Computed values

DFT (r2SCAN) run on tetragonal IrTaTi2 [P42/mmc] finished: field gradient Vzz (Ti) = 5.10 ×10²¹ V/m², field gradient's asymmetry (Ti) = 0.27, quadrupole coupling size (Ti) = 30.5 MHz, highest NQR line (Ti) = 6.48 MHz, field gradient Vzz (Ta) = 23.8 ×10²¹ V/m², field gradient's asymmetry (Ta) = 0.00
hybrid DFT (HSE06) run on GaV2O6 [P42nm] finished: calculated band gap = 2.4 eV
DFT (r2SCAN) run on monoclinic Cu5Ge2S7 [C2] finished: calculated band gap = 0.0 eV
r2SCAN+U run on cubic CeCs3F6 [Fm-3m] finished: mean electron mass = 0.51 m_e
r2SCAN+U run on lanthanum ferrite perovskite [Pnma] finished: electron mass (along a) = 7.4 m_e, electron mass (along b) = 13 m_e, electron mass (along c) = 24 m_e
DFT (r2SCAN) run on monoclinic PuCa2Tl2O6 [C2/m] finished: net moment = 0.2 μB/atom
r2SCAN with spin–orbit coupling run on orthorhombic perovskite lanthanum scandate finished: valence spin splitting = 0.00 meV, valence spin splitting coefficient α = 0.00 eV Å, conduction spin splitting = 0.00 meV, conduction spin splitting coefficient α = 0.00 eV Å
DFT (r2SCAN) run on CaFe2O4-type Gd2BaO4 finished: electron mass (along b) = 0.44 m_e, electron mass (along c) = 1.0 m_e, electron mass (along a) = 1.2 m_e
DFT (r2SCAN) run on monoclinic Zn5Pd2Ti4 [P2/m] finished: shear modulus = 38.1 GPa, Young's modulus = 103 GPa, Poisson ratio = 0.36, density = 7.16 g/cm³, hydrostatic bulk modulus = 119 GPa, universal anisotropy index = 4.0
DFT (r2SCAN) run on hexagonal Fe3Mn [P63/mmc] finished: absorption of a small sphere in water (400 to 700 nm) = 11 μm²/μm³, absorption of a small sphere in water (700 to 1350 nm) = 3.7 μm²/μm³
DFT (r2SCAN) run on hexagonal cesium acetylide (Cs2C2) [P-62m] finished: energy above hull = 237 meV/atom, cohesive energy = 3.96 eV/atom, density = 3.77 g/cm³
DFT (r2SCAN) run on tetragonal CuPdBaSb2 [P4/nmm] finished: colour CIELAB (L*) = 63, colour CIELAB (a*) = 3, colour CIELAB (b*) = -9, colour CIELAB (C*) = 9
DFT (r2SCAN) run on orthorhombic Ru6V5Mg [Immm] finished: magnetisation = 0.15 T, spin polarisation at Fermi level = 62 %
DFT (r2SCAN) run on rhombohedral Cr2SrRb2O8 [R-3m] finished: mean electron mass = 4.70 m_e
DFT (r2SCAN) run on pyrochlore samarium stannate finished: electrons per atom (filled shells, Sm 5d) = 1.1, band centre from the valence band top (filled shells, Sm 5d) = -2.35 eV, electrons per atom (filled shells, Sn 5s) = 0.7, band centre from the valence band top (filled shells, Sn 5s) = -6.04 eV, electrons per atom (filled shells, Sn 5p) = 0.9, band centre from the valence band top (filled shells, Sn 5p) = -3.47 eV
DFT (r2SCAN) run on MoFe2Pt5 [Pbam] finished: mean Bader basin volume (Mo) = 12.8 Å³, mean Bader basin volume (Fe) = 9.9 Å³, mean Bader basin volume (Pt) = 16.9 Å³
DFT (r2SCAN) run on orthorhombic Zn3Sc2 [Cmcm] finished: volume = 18 Å³/atom
r2SCAN+rVV10 run on monoclinic VKS2 [C2/c] finished: mean Bader basin volume (K) = 22.2 Å³, mean Bader basin volume (V) = 11.3 Å³, mean Bader basin volume (S) = 34.0 Å³
DFT (r2SCAN) run on trigonal Pd3YAs2 [P-3m1] finished: volume = 18 Å³/atom
DFT (r2SCAN) run on orthorhombic Mo2Ti4Si5 [Ibam] finished: bulk modulus = 183 GPa
r2SCAN+rVV10 run on monoclinic LaRaCl4 [C2/c] finished: wavelength (dip in reflectance) = 450 nm, reflectance (dip in reflectance) = 11 %
DFT (r2SCAN) run on cubic Cu44Sr7As23 [Fm-3m] finished: electrons per atom (filled shells, Cu 3d) = 9.8, band centre from the Fermi level (filled shells, Cu 3d) = -3.12 eV, electrons per atom (filled shells, As 4s) = 1.7, band centre from the Fermi level (filled shells, As 4s) = -11.60 eV, electrons per atom (filled shells, As 4p) = 4.3, band centre from the Fermi level (filled shells, As 4p) = -3.88 eV
DFT (r2SCAN) run on hexagonal NiCrSi [P-62m] finished: volume = 12 Å³/atom
DFT (r2SCAN) run on K2Na2IO6 [C2/m] finished: mean electron mass = 15.00 m_e
DFT (r2SCAN) run on tetragonal Pt3RhY2Si4 [P-4m2] finished: mean Bader basin volume (Y) = 14.6 Å³, mean Bader basin volume (Rh) = 18.9 Å³, mean Bader basin volume (Pt) = 24.5 Å³, mean Bader basin volume (Si) = 11.8 Å³
DFT (r2SCAN) run on orthorhombic PtPd5Mg6 [Cmmm] (remark: elastically unstable) finished: elastic constant (C44) = 60.6 GPa, elastic constant (C55) = 60.7 GPa, elastic constant (C66) = -4.3 GPa
hybrid DFT (HSE06) run on CaPb2Br6 [R-3m] finished: calculated band gap = 3.5 eV
DFT (r2SCAN) run on DyNi2P2 [I4/mmm] finished: shear modulus = 93.0 GPa, Young's modulus = 234 GPa, Poisson ratio = 0.26, density = 8.20 g/cm³, hydrostatic bulk modulus = 160 GPa, universal anisotropy index = 0.30
r2SCAN+U run on triclinic Cr2NiCsO8 [P-1] finished: magnetisation = 0.062 T
r2SCAN shifted to the HSE06 gap run on tetragonal tin(IV) fluoride (SnF4) [I41/a] finished: refractive index at 589 nm (across c) = 1.56, refractive index at 589 nm (along c) = 1.58
DFT (r2SCAN) run on tetragonal PbPd2Dy2 [P4/mbm] finished: reflectance (450 nm) = 52 %, reflectance (550 nm) = 49 %, reflectance (633 nm) = 51 %, reflectance (650 nm) = 51 %
DFT (r2SCAN) run on LaAlO3 [C2/c] finished: distance to the next valence band = 0.03 eV